Calculated properties

PBE+D3(BJ) gives a two-dimensional crystal of InGa3Se4 in Cm, #8 (N = 2 layers) a hole mass (harmonic mean over directions) of 1.825 m_e.